Relaxed structures from a DFT study of N on O's site near the interface of amorphous HfO2 on amorphous In3GaZn2O8

They can include metastable forms and reference structures, such as a clean host or a free molecule. Learned potentials proposed many of the starting structures, and made any amorphous part.

A periodic cell (Ga10Hf40In30NO159Zn20, charge +1), relaxed in HSE06:
260
Lattice="11 0 0 0 11 0 0 0 26.6804" pbc="T T T"
O 4.355 5.794 0.328
In 1.721 9.253 0.255
O 5.054 0.026 0.534
Ga 0.841 4.079 0.743
O 3.477 8.3 0.729
In 9.645 1.821 0.936
O 10.519 5.399 0.906
Zn 5.069 1.877 1.116
O 0.413 7.794 1.121
O 7.036 5.316 1.427
Zn 6.913 7.402 1.411
O 7.432 9.676 1.478
O 8.865 7.361 1.583
In 9.626 9.399 1.778
O 0.63 2.595 1.914
O 1.953 5.079 1.943
O 0.719 10.217 1.9
In 1.923 0.942 1.955
In 4.854 9.535 1.97
In 3.655 6.544 2.095
Zn 7.225 0.405 2.329
In 8.908 5.266 2.329
Zn 5.924 4.136 2.416
Ga 0.736 6.46 2.393
O 9.258 0.41 2.461
O 3.584 2.14 2.479
O 6.462 2.29 2.489
O 9.2 3.208 2.74
O 5.379 7.639 2.745
O 3.126 10.415 2.963
Zn 3.029 3.831 3.238
O 2.114 7.348 3.291
O 4.604 5.054 3.431
O 10.501 5.961 3.642
O 5.767 10.704 3.579
In 1.532 9.248 3.685
Zn 4.211 0.845 3.917
Zn 7.786 2.473 3.918
O 10.269 9.1 3.881
In 0.029 3.329 3.97
O 7.909 5.63 4.22
O 0.714 1.255 4.302
In 9.961 0.128 4.484
In 5.753 6.61 4.617
In 9.221 7.389 4.611
O 1.847 4.016 4.719
O 7.276 8.109 4.845
O 8.016 0.687 4.87
In 6.621 9.929 5.338
O 3.563 1.26 5.636
O 7.031 3.115 5.622
O 9.783 3.643 5.593
O 3.821 6.976 5.671
Ga 8.061 4.663 5.825
O 1.833 9.394 5.754
In 2.59 5.321 6.136
In 1.591 0.934 6.233
O 6.313 5.556 6.294
O 9.896 7.802 6.519
Ga 3.328 8.522 6.54
O 4.786 9.694 6.46
O 10.62 10.99 6.501
In 7.651 1.44 6.817
Zn 5.465 3.597 6.829
Zn 0.238 9.117 6.935
Ga 4.358 0.399 7.106
O 7.496 10.381 7.189
O 3.782 4.283 7.419
O 1.006 5.503 7.418
O 5.665 1.614 7.502
In 10.662 3.898 7.529
O 8.787 5.176 7.493
O 0.876 2.164 7.857
Ga 9.157 6.934 7.919
O 2.764 0.19 7.983
O 9.035 2.27 8.048
Zn 6.207 6.144 8.084
O 2.723 8.091 8.232
In 10.292 0.587 8.531
O 6.223 4.169 8.674
O 7.544 7.496 8.676
O 0.349 9.727 8.833
Zn 1.436 6.674 8.95
In 7.064 9.553 9.046
Zn 2.216 1.819 9.267
O 10.406 7.034 9.276
In 8.06 3.715 9.43
In 4.21 4.477 9.471
Zn 5.703 1.575 9.558
O 10.145 4.298 9.65
In 2.425 9.704 9.574
O 5.354 10.649 9.587
O 5.22 6.406 9.793
O 8.942 10.174 9.787
O 4.004 2.462 9.85
O 2.613 5.675 10.273
Ga 10.421 8.844 10.287
O 7.375 2.01 10.375
O 10.546 1.202 10.465
O 2.295 0.432 10.723
Ga 9.838 5.973 10.792
O 1.239 8.118 10.757
O 8.107 5.204 11.003
In 6.986 6.927 10.962
O 6.573 8.914 11.097
O 1.698 2.977 11.209
In 3.791 7.16 11.168
In 8.599 0.659 11.329
In 10.683 3.147 11.271
O 9.134 7.697 11.306
O 3.638 9.153 11.324
Ga 5.215 10.137 11.456
Zn 0.763 0.422 11.907
In 3.519 1.895 11.886
O 4.038 4.022 12.143
O 10.923 5.311 12.145
O 10.706 9.756 12.122
In 2.058 4.782 12.181
O 5.319 0.858 12.272
O 5.43 6.664 12.527
N 9.396 2.2 12.637
In 1.206 8.316 12.824
O 7.835 10.604 12.957
In 9.007 8.816 13.078
Ga 5.095 4.991 13.237
O 2.593 6.631 13.159
O 10.48 1.445 13.3
Zn 8.236 3.511 13.38
O 2.349 0.957 13.456
O 5.089 9.806 13.654
O 6.482 3.97 13.804
O 10.605 7.505 13.885
O 1.131 3.908 13.959
Zn 5.83 8.025 13.953
O 7.68 7.725 14.121
Hf 6.28 0.345 14.198
Zn 3.273 10.389 14.294
Hf 10.938 5.606 14.41
O 9.168 4.679 14.561
O 2.2 8.748 14.642
Hf 1.117 2.052 14.754
O 4.366 5.267 14.947
Zn 9.787 0.581 15.058
O 5.164 1.908 15.109
Hf 3.139 6.979 15.308
O 7.999 0.397 15.407
O 0.53 10.942 15.416
Zn 8.266 6.686 15.573
O 10.395 2.419 15.735
O 4.884 7.937 15.675
Hf 5.798 3.879 15.796
O 1.486 5.91 15.809
O 2.416 2.402 16.216
O 5.8 10.736 16.188
O 10.022 5.993 16.33
O 3.097 10.732 16.255
O 7.484 2.799 16.389
O 6.942 5.423 16.423
Hf 9.246 3.895 16.535
Hf 1.398 9.702 16.725
Hf 4.333 1.185 16.86
O 7.631 7.93 17.074
O 2.477 7.835 17.239
Hf 5.802 8.919 17.196
Hf 7.758 0.93 17.341
O 4.642 3.386 17.351
O 10.807 8.314 17.406
O 0.138 4.113 17.628
Hf 0.655 6.434 17.666
O 9.467 10.705 17.652
Hf 2.019 3.322 17.934
O 5.935 1.271 18.332
O 9.227 2.09 18.274
O 8.623 4.666 18.282
Hf 9.033 8.818 18.344
Hf 7.064 6.038 18.375
O 5.307 7.393 18.448
O 4.483 9.897 18.522
O 7.215 10.031 18.517
O 1.295 10.671 18.49
O 3.352 1.877 18.677
O 2.192 5.185 18.719
O 0.895 2.135 19.136
Hf 10.481 0.573 19.243
O 5.963 4.814 19.339
Hf 3.635 8.155 19.428
Hf 5.235 2.999 19.466
Hf 10.066 3.682 19.48
O 10.699 5.888 19.521
O 8.354 7.204 19.507
O 1.522 7.731 19.749
O 10.016 9.51 19.992
Hf 5.888 10.692 20.035
Hf 2.498 0.68 20.104
O 6.828 2.458 20.517
O 4.519 1.041 20.728
O 9.84 1.946 20.723
Hf 1.541 5.79 20.65
O 3.632 6.561 20.675
O 8.739 4.508 20.773
O 2.719 9.723 20.759
O 5.063 9.025 20.909
O 0.639 0.192 21.01
O 0.509 3.995 21.044
O 4.299 3.692 21.166
Hf 9.308 6.359 21.153
Hf 0.709 9.084 21.197
O 7.315 10.64 21.38
O 2.308 1.925 21.728
O 0.118 6.993 21.884
Hf 7.481 3.499 22.01
Hf 0.33 2.145 22.097
O 8.046 7.62 22.106
Hf 4.399 5.496 22.251
O 6.417 5.223 22.396
O 2.262 5.641 22.55
Hf 3.9 9.148 22.614
Hf 4.16 2.151 22.666
Hf 8.213 9.535 22.667
O 1.962 8.572 22.83
O 10.229 9.408 22.794
O 4.22 0.04 23.127
O 8.867 5.384 23.1
O 6.198 2.366 23.268
O 8.899 2.63 23.282
O 4.795 7.385 23.284
O 0.612 0.68 23.726
O 4.044 4.05 23.65
O 0.434 3.251 23.826
Hf 7.277 6.599 23.812
Hf 1.358 6.874 23.833
O 8.628 10.923 24.242
O 7.292 8.659 24.269
O 3.218 1.825 24.565
Hf 9.728 4.215 24.552
Hf 7.548 1.707 24.677
Hf 10.519 10.254 24.686
O 6.146 0.202 24.946
O 10.94 5.918 24.91
O 3.742 9.214 24.857
O 5.764 5.812 25.001
O 2.817 6.318 25.057
O 0.593 8.513 25.242
Hf 4.14 0.126 25.273
Hf 1.186 1.902 25.268
O 8.05 3.512 25.492
O 8.417 6.268 25.501
Hf 3.859 4.354 25.615
Hf 4.501 7.406 25.594
Hf 7.306 9.906 26.082
O 10.863 0.57 26.193
O 10.607 3.124 26.212
O 9.308 9.16 26.219
O 2.175 3.516 26.278
Zn 6.771 4.697 26.303
O 5.266 3.207 26.433
Hf 10.039 7.118 26.36
O 2.394 0.309 26.52
O 7.967 0.964 26.62
O 6.052 8.317 26.556

A periodic cell (Ga10Hf40In30NO159Zn20, charge +1), relaxed in HSE06:
260
Lattice="11 0 0 0 11 0 0 0 26.6804" pbc="T T T"
O 4.358 5.804 0.328
In 1.726 9.256 0.252
O 5.061 0.03 0.539
Ga 0.841 4.076 0.747
O 3.482 8.309 0.738
In 9.656 1.812 0.939
O 10.527 5.404 0.912
Zn 5.091 1.877 1.125
O 0.416 7.801 1.127
O 7.048 5.315 1.429
Zn 6.921 7.404 1.408
O 7.441 9.689 1.484
O 8.872 7.366 1.589
In 9.638 9.404 1.785
In 1.947 0.945 1.948
O 0.641 2.591 1.92
O 1.964 5.084 1.937
O 0.736 10.223 1.907
In 4.868 9.544 1.98
In 3.666 6.554 2.098
In 8.92 5.269 2.335
Zn 7.24 0.403 2.362
Zn 5.931 4.138 2.419
Ga 0.747 6.463 2.394
O 9.274 0.414 2.476
O 3.605 2.138 2.493
O 6.482 2.295 2.498
O 5.394 7.645 2.747
O 9.219 3.215 2.765
O 3.144 10.426 2.982
Zn 3.04 3.835 3.221
O 2.123 7.349 3.302
O 4.616 5.064 3.438
O 10.513 5.971 3.647
O 5.78 10.706 3.605
In 1.55 9.254 3.69
Zn 7.798 2.482 3.932
O 10.29 9.113 3.893
Zn 4.221 0.849 3.953
In 0.042 3.331 3.993
O 7.929 5.636 4.231
O 0.74 1.27 4.342
In 9.988 0.14 4.505
In 5.782 6.621 4.616
In 9.241 7.401 4.614
O 1.867 4.029 4.707
O 7.298 8.126 4.846
O 8.038 0.7 4.886
In 6.639 9.938 5.368
O 7.046 3.126 5.644
O 9.803 3.654 5.632
O 3.623 1.284 5.689
O 3.857 7.01 5.676
Ga 8.086 4.672 5.836
O 1.864 9.422 5.761
In 2.623 5.342 6.101
In 1.637 0.937 6.272
O 6.353 5.588 6.306
O 10.644 0.002 6.527
O 9.917 7.812 6.525
O 4.822 9.73 6.521
Ga 3.361 8.556 6.552
In 7.673 1.447 6.835
Zn 5.488 3.606 6.849
Zn 0.265 9.128 6.939
Ga 4.41 0.447 7.187
O 7.546 10.386 7.21
O 3.804 4.311 7.403
O 1.024 5.505 7.369
O 8.816 5.185 7.523
O 5.726 1.65 7.614
In 10.713 3.893 7.566
O 0.899 2.166 7.886
Ga 9.178 6.96 7.93
O 2.801 0.212 8.024
O 9.026 2.267 8.105
Zn 6.172 6.206 8.079
O 2.733 8.1 8.23
In 10.299 0.586 8.556
O 6.228 4.213 8.675
O 7.566 7.504 8.691
O 0.381 9.714 8.842
Zn 1.457 6.665 8.884
In 7.138 9.572 9.085
In 8.125 3.888 9.325
O 10.457 7.016 9.268
Zn 2.157 1.88 9.395
In 4.214 4.499 9.459
In 2.454 9.727 9.574
Zn 5.783 1.647 9.726
O 10.175 4.281 9.716
O 5.508 10.74 9.652
O 5.191 6.442 9.787
O 8.997 10.183 9.83
O 4.037 2.498 9.895
O 2.576 5.661 10.23
Ga 10.471 8.815 10.289
O 10.67 1.142 10.479
O 7.442 2.409 10.58
O 2.409 0.43 10.765
Ga 9.858 5.941 10.787
O 1.284 8.143 10.804
In 6.926 6.933 11.003
O 8.081 5.246 11.076
O 6.659 8.932 11.137
O 1.611 2.933 11.206
In 3.699 7.165 11.159
O 3.724 9.163 11.243
O 9.198 7.673 11.283
In 10.522 2.998 11.449
Ga 5.28 10.144 11.484
In 9.034 0.38 11.627
N 8.323 2.364 11.762
In 3.58 1.923 11.931
Zn 0.939 0.415 11.985
In 1.985 4.747 12.115
O 10.671 9.771 12.125
O 3.977 4.04 12.164
O 10.852 5.214 12.171
O 5.42 0.894 12.263
O 5.322 6.699 12.518
Zn 7.997 3.872 12.94
In 1.181 8.304 12.86
O 10.669 1.46 13.146
O 2.542 6.602 13.125
In 9 8.634 13.123
O 7.957 10.461 13.124
Ga 4.93 5.07 13.296
O 2.496 0.941 13.498
O 5.141 9.824 13.62
O 6.363 4.119 13.845
O 10.596 7.44 13.881
O 1.171 3.89 13.958
O 7.611 7.485 14.015
Zn 5.802 8.024 13.959
Hf 6.319 0.387 14.203
Zn 3.34 10.348 14.326
O 9.153 4.456 14.407
Hf 10.886 5.499 14.366
O 2.19 8.754 14.626
Hf 1.121 2.01 14.685
Zn 9.779 0.646 14.844
O 4.248 5.285 15.018
O 5.158 1.91 15.11
Hf 3.077 6.98 15.339
O 8.016 0.529 15.392
O 0.475 10.891 15.384
Zn 8.189 6.65 15.594
O 10.429 2.384 15.71
O 4.838 7.966 15.663
Hf 5.752 3.887 15.804
O 1.413 5.894 15.775
O 2.409 2.331 16.205
O 9.93 5.897 16.226
O 5.82 10.732 16.163
O 3.088 10.681 16.275
O 7.413 2.823 16.441
O 6.847 5.449 16.438
Hf 9.217 3.816 16.464
Hf 1.347 9.7 16.71
Hf 4.297 1.175 16.847
O 7.615 7.948 17.039
O 2.413 7.804 17.215
Hf 5.774 8.915 17.193
Hf 7.739 0.925 17.335
O 4.56 3.394 17.358
O 10.751 8.264 17.38
O 0.121 4.114 17.587
Hf 0.599 6.382 17.617
O 9.437 10.694 17.661
Hf 2.016 3.306 17.891
O 9.218 2.095 18.232
O 8.617 4.667 18.221
O 5.898 1.262 18.318
Hf 9.008 8.81 18.344
Hf 7.044 6.011 18.383
O 5.289 7.387 18.444
O 4.468 9.888 18.524
O 7.186 10.025 18.518
O 1.261 10.665 18.48
O 3.326 1.856 18.672
O 2.152 5.182 18.691
O 0.876 2.144 19.115
Hf 10.463 0.576 19.225
O 5.953 4.787 19.348
Hf 10.046 3.692 19.437
Hf 3.632 8.154 19.448
Hf 5.202 2.979 19.458
O 10.678 5.89 19.502
O 8.328 7.199 19.5
O 1.527 7.74 19.772
O 10.005 9.496 19.99
Hf 5.869 10.695 20.031
Hf 2.47 0.685 20.108
O 6.804 2.425 20.502
Hf 1.529 5.79 20.628
O 4.494 1.041 20.727
O 9.812 1.957 20.692
O 8.704 4.513 20.734
O 3.631 6.536 20.659
O 2.703 9.738 20.77
O 5.041 9.019 20.91
O 0.608 0.202 21.002
O 0.474 4.003 21.034
Hf 9.298 6.354 21.141
O 4.287 3.684 21.167
Hf 0.693 9.084 21.195
O 7.29 10.625 21.385
O 2.283 1.932 21.731
O 0.108 6.99 21.875
Hf 7.472 3.482 21.981
Hf 0.296 2.158 22.08
O 8.037 7.615 22.101
Hf 4.393 5.491 22.247
O 6.413 5.211 22.395
O 2.254 5.636 22.535
Hf 3.886 9.152 22.622
Hf 4.145 2.151 22.664
Hf 8.203 9.527 22.667
O 1.953 8.572 22.835
O 10.22 9.402 22.796
O 4.215 0.043 23.132
O 8.873 5.381 23.083
O 6.192 2.36 23.258
O 8.898 2.626 23.26
O 4.78 7.384 23.28
O 0.596 0.684 23.72
O 4.04 4.051 23.654
O 0.424 3.254 23.821
Hf 7.281 6.59 23.806
Hf 1.357 6.865 23.822
O 8.625 10.919 24.241
O 7.289 8.651 24.272
Hf 9.723 4.222 24.545
O 3.21 1.824 24.567
Hf 7.549 1.706 24.663
Hf 10.517 10.252 24.682
O 6.147 0.205 24.948
O 10.944 5.916 24.911
O 3.74 9.219 24.863
O 5.768 5.819 25.002
O 2.819 6.32 25.053
O 0.591 8.509 25.246
Hf 4.141 0.131 25.277
Hf 1.178 1.906 25.256
O 8.04 3.516 25.469
O 8.429 6.26 25.494
Hf 3.854 4.36 25.618
Hf 4.505 7.41 25.593
Hf 7.31 9.913 26.087
O 10.87 0.567 26.192
O 10.601 3.127 26.214
O 9.309 9.161 26.224
O 2.171 3.518 26.274
Zn 6.771 4.696 26.304
O 5.261 3.218 26.448
Hf 10.046 7.121 26.36
O 2.401 0.311 26.525
O 7.976 0.972 26.612
O 6.054 8.324 26.563

A periodic cell (Ga10Hf40In30NO159Zn20, net moment 1 μB), relaxed in HSE06:
260
Lattice="11 0 0 0 11 0 0 0 26.6804" pbc="T T T"
O 4.335 5.784 0.327
In 1.709 9.242 0.266
O 5.032 0.038 0.527
O 3.47 8.29 0.711
Ga 0.826 4.078 0.756
O 10.498 5.394 0.924
In 9.638 1.827 0.961
Zn 5.056 1.895 1.104
O 0.404 7.783 1.116
O 7.027 5.319 1.432
Zn 6.896 7.407 1.427
O 7.421 9.675 1.466
O 8.851 7.361 1.57
In 9.597 9.404 1.796
In 1.893 0.945 1.911
O 0.59 2.589 1.914
In 4.836 9.524 1.948
O 0.68 10.219 1.891
O 1.932 5.069 1.969
In 3.649 6.532 2.104
Zn 7.204 0.428 2.282
O 3.543 2.163 2.421
Zn 5.925 4.141 2.433
In 8.887 5.276 2.362
Ga 0.723 6.463 2.405
O 9.22 0.418 2.485
O 6.433 2.297 2.515
O 9.161 3.216 2.792
O 5.364 7.634 2.755
O 3.089 10.414 2.909
Zn 3.009 3.823 3.276
O 2.106 7.372 3.261
O 4.595 5.042 3.442
O 5.744 10.72 3.526
O 10.483 5.984 3.661
In 1.504 9.263 3.691
Zn 4.183 0.852 3.83
O 10.231 9.108 3.888
Zn 7.74 2.447 3.988
In 10.982 3.36 4.017
O 0.607 1.294 4.33
O 7.888 5.622 4.259
In 9.897 0.121 4.536
In 5.747 6.577 4.661
In 9.211 7.394 4.676
O 1.832 3.999 4.761
O 7.251 8.098 4.839
O 7.967 0.686 4.946
In 6.585 9.933 5.289
O 3.406 1.328 5.474
O 7.062 3.091 5.715
O 9.798 3.696 5.67
O 3.804 6.901 5.669
O 1.798 9.294 5.74
Ga 8.079 4.654 5.879
In 2.587 5.256 6.228
In 1.471 1.121 6.262
O 4.683 9.712 6.281
O 6.303 5.523 6.36
Ga 3.308 8.463 6.502
O 10.591 0.024 6.55
O 9.877 7.902 6.56
Ga 4.199 0.407 6.863
Zn 5.492 3.589 6.878
In 7.579 1.384 6.983
Zn 0.277 9.169 6.989
O 7.397 10.311 7.159
O 5.513 1.556 7.375
O 3.823 4.258 7.503
O 8.785 5.296 7.495
O 1.014 5.497 7.5
In 10.56 3.973 7.683
O 2.695 0.306 7.89
O 0.797 2.234 7.944
Ga 9.125 7.041 7.959
O 9.017 2.303 8.109
Zn 6.346 6.066 8.172
O 2.796 8.102 8.237
In 10.271 0.569 8.6
O 6.317 4.057 8.805
O 7.519 7.562 8.752
O 0.485 9.778 8.87
Zn 1.468 6.717 8.986
In 6.999 9.704 9.075
O 10.398 7.013 9.293
Zn 5.348 1.263 9.386
Zn 2.113 1.926 9.357
In 2.619 9.795 9.51
O 7.202 0.925 9.583
In 4.299 4.455 9.552
O 4.856 10.333 9.592
In 8.015 3.391 9.725
O 9.064 9.998 9.738
O 10.05 4.239 9.814
O 5.272 6.404 9.832
O 3.969 2.443 9.885
O 2.665 5.653 10.26
Ga 10.517 8.793 10.268
O 10.333 1.229 10.56
O 2.271 0.446 10.742
O 1.315 8.014 10.703
Ga 9.808 5.918 10.796
In 7.021 7.077 10.98
In 3.788 7.183 11.12
O 6.6 9.086 11.121
In 8.412 0.493 11.227
O 1.645 2.969 11.191
O 8.021 5.29 11.177
O 9.175 7.671 11.345
Ga 5.108 10.112 11.547
In 10.61 3.051 11.589
O 3.516 9.121 11.632
N 8.348 2.611 11.709
Zn 0.715 0.4 11.851
In 3.551 1.91 11.919
O 4.063 4.06 12.101
In 2.05 4.783 12.12
O 10.829 9.687 12.104
O 5.415 0.868 12.206
O 10.879 5.224 12.182
O 5.415 6.756 12.534
In 1.374 8.346 12.776
Zn 8.121 4.182 12.906
O 8.051 10.628 13.044
In 9.164 8.779 13.118
O 10.827 1.568 13.162
Ga 5.018 5.091 13.248
O 2.595 6.587 13.195
O 2.628 1.011 13.569
O 5.215 9.853 13.679
O 6.445 4.1 13.778
O 10.748 7.498 13.868
O 1.263 3.944 13.965
Zn 5.896 8.047 13.981
O 7.75 7.715 14.094
Hf 6.383 0.406 14.205
Zn 3.392 10.373 14.34
O 9.226 4.613 14.427
Hf 0.009 5.594 14.39
Zn 9.809 0.762 14.706
Hf 1.22 2.045 14.695
O 2.255 8.772 14.676
O 4.357 5.301 14.984
O 5.237 1.932 15.086
Hf 3.158 6.994 15.341
O 8.096 0.472 15.383
O 0.514 10.969 15.382
Zn 8.306 6.714 15.579
O 10.476 2.456 15.679
O 4.914 7.977 15.674
Hf 5.852 3.902 15.757
O 1.517 5.915 15.848
O 2.49 2.406 16.235
O 5.889 10.775 16.184
O 10.035 5.965 16.263
O 3.138 10.743 16.292
O 7.513 2.818 16.383
Hf 9.28 3.878 16.445
O 6.971 5.454 16.391
Hf 1.394 9.75 16.667
Hf 4.37 1.233 16.844
O 7.656 7.946 17.064
Hf 5.827 8.943 17.203
Hf 7.801 0.93 17.313
O 4.715 3.398 17.336
O 2.513 7.844 17.28
O 10.817 8.309 17.38
O 0.15 4.127 17.613
Hf 0.669 6.441 17.662
O 9.483 10.699 17.665
Hf 2.023 3.331 17.919
O 9.261 2.092 18.248
O 8.647 4.667 18.223
O 5.963 1.28 18.326
Hf 9.055 8.822 18.34
Hf 7.092 6.032 18.354
O 5.325 7.4 18.433
O 4.511 9.903 18.528
O 7.236 10.032 18.523
O 1.304 10.689 18.468
O 3.383 1.911 18.678
O 2.2 5.193 18.722
O 0.914 2.144 19.13
Hf 10.501 0.578 19.227
O 5.993 4.825 19.343
Hf 5.26 3.008 19.448
Hf 10.061 3.691 19.442
Hf 3.628 8.156 19.383
O 10.699 5.892 19.513
O 8.362 7.203 19.499
O 1.511 7.731 19.747
O 10.032 9.506 19.994
Hf 5.909 10.705 20.032
Hf 2.514 0.69 20.082
O 6.839 2.454 20.519
Hf 1.54 5.795 20.643
O 4.528 1.045 20.724
O 9.848 1.953 20.706
O 8.727 4.513 20.74
O 3.634 6.58 20.663
O 2.728 9.723 20.736
O 5.085 9.043 20.911
O 0.655 0.199 20.999
O 0.501 4.006 21.035
Hf 9.311 6.357 21.141
O 4.311 3.698 21.152
Hf 0.719 9.09 21.19
O 7.335 10.65 21.385
O 2.314 1.936 21.713
O 0.116 6.995 21.886
Hf 7.492 3.503 22.005
Hf 0.335 2.158 22.076
O 8.053 7.619 22.103
Hf 4.399 5.501 22.23
O 6.415 5.222 22.394
O 2.265 5.648 22.541
Hf 3.913 9.149 22.593
Hf 4.162 2.158 22.654
Hf 8.219 9.533 22.666
O 1.972 8.573 22.82
O 10.234 9.417 22.795
O 4.211 0.046 23.119
O 8.862 5.371 23.081
O 6.198 2.37 23.263
O 8.894 2.627 23.285
O 4.804 7.381 23.273
O 4.042 4.059 23.638
O 0.605 0.689 23.719
O 0.426 3.259 23.816
Hf 7.27 6.595 23.802
Hf 1.353 6.88 23.825
O 7.29 8.654 24.266
O 8.622 10.92 24.252
O 3.213 1.837 24.562
Hf 9.719 4.223 24.554
Hf 7.54 1.711 24.677
Hf 10.52 10.261 24.688
O 3.757 9.213 24.843
O 6.141 0.203 24.944
O 10.938 5.922 24.912
O 5.762 5.816 25.005
O 2.813 6.319 25.044
O 0.594 8.519 25.238
Hf 4.13 0.128 25.262
Hf 1.171 1.916 25.257
O 8.039 3.517 25.488
O 8.419 6.253 25.484
Hf 3.849 4.349 25.605
Hf 4.494 7.404 25.587
Hf 7.304 9.901 26.072
O 10.848 0.587 26.189
O 10.594 3.132 26.209
O 9.305 9.159 26.217
O 2.161 3.522 26.282
Zn 6.764 4.7 26.307
O 5.268 3.204 26.407
Hf 10.026 7.117 26.367
O 2.373 0.296 26.497
O 7.954 0.973 26.633
O 6.045 8.317 26.554
